Calculations on Cu migration by the vacancy mechanism in Ti3SiC2 [P63/mmc] (on Si's site, paired with a vacancy of Si) with DFT-r2SCAN yield a Bader charge of Cu (in the lowest state) of -0.81 e, a magnetic moment of Cu (in the lowest state) of 0.0 μB, a relaxation volume (in the lowest state) of 2.6 Å³, a shortest Cu-Si distance (in the lowest state) of 2.70 Å and a shortest Cu-Ti distance (in the lowest state) of 2.71 Å.